At the HSE06+D3 level, vacancy-ordered double perovskite Cs2PdBr6 (space group Fm-3m) shows a magnetic moment of 0.00 μB per atom.
At the DFT-r2SCAN level, Hf4Nb5H7 (space group I4mm) shows a magnetic moment of 0.00 μB per atom.